{"compound": "C14H16MnN2O6", "space_group": "P21/c, No. 14", "method": "r2SCAN+rVV10", "first-order pressure coefficient of the electronic gap [meV/GPa]": -98.7, "calculated change in band gap per unit volumetric strain [eV]": 1.62, "calculated volume deformation potential of the minimum direct band gap [eV]": 1.25, "logarithmic volume derivative of the magnetic moment": -0.02, "bulk modulus −V(∂P/∂V) [GPa]": 16.4}